ScSbO3 (No. 12) by SevenNet-0+D3(BJ) (machine-learned potential) → ΔHf -2.49 eV atom⁻¹
Yb4Ag3PtSb4 (P-43m) by DFT (PBEsol) → ΔHf -0.72 eV atom⁻¹